Simulation summary

With a search for hops corrected in HSE06 (with a learned potential, which alone relaxed some or all structures), we obtain for M'-LuTaO4 in P2/c (ion: H, by: interstitial, directions: 3) a HSE06 hydrogen interstitial migration energy for three-dimensional diffusion of 0.633 eV.
With HSE06 (on a learned potential's structures, which DFT didn't relax again where its forces were small, with any size correction from that potential's own relaxations, and in HSE06's lattice), we obtain for Zn2Zr3O8 in P4332 a HSE06 hydrogen interstitial migration energy for three-dimensional diffusion of 0.99 eV.
Calculations on YSc(BO3)2 in R-3, No. 148 (ion: H, by: interstitial, directions: 3) with a search for hops corrected in HSE06 (with a learned potential, which alone relaxed some or all structures) yield a HSE06 hydrogen interstitial migration energy for three-dimensional diffusion of 1.05 eV.
Calculations on thortveitite-type In2Ge2O7 in C2/m with a search for hops corrected in HSE06 (with a learned potential, which alone relaxed some or all structures) yield a HSE06 hydrogen interstitial migration energy for three-dimensional diffusion of 0.617 eV.